Calculated properties

[HSE06 on r2SCAN geometries] a-InGaZnO4 at a low density of 4.75 g/cm³, O atom (bonded to 1 In and 2 Zn; 3.16 Å from the defect) at interstitial H (charge -1; as H on metal; nearest metals Zn at 1.7 Å, In at 2.2 Å, In at 2.2 Å, Ga at 2.9 Å and In at 3.3 Å) (remark: such values missed their lab check; a learned potential made the glass; usually not the lowest form at this charge; includes a lasting rearrangement of the glass): quadrupole coupling C_Q of ¹⁷O = 5.45 MHz